Calculated properties

interface between lead(001) and hafnium oxide (111) (baddeleyite structure) by r2SCAN+rVV10 with HSE06 band edges → electron barrier 1.49 eV
molybdenum(100) [Im-3m]/AlInN2(010) [Pmc21] [wurtzite (10-10)] interface by r2SCAN+rVV10 with HSE06 band edges (remark: this method failed a lab check: a barrier's change between two metals on one substrate) → electron barrier 0.63 eV, hole barrier 1.89 eV